{"compound": "NaCaSeCl", "space_group": "R3m", "method": "PET-OMat-S (machine-learned potential)", "formation energy [eV/atom]": -1.90}